First-principles data

compound  space group  case  method  remark  ΔEf [eV]
wurtzite BeO  P63mc  neutral O vacancy, 36-atom cell, Be-rich  PBEsol  -  1.85
Sn3SiO8  Immm  neutral Sn vacancy (site 2 of 2), 36-atom cell, from the pure elements  PBEsol  doubtful  10.84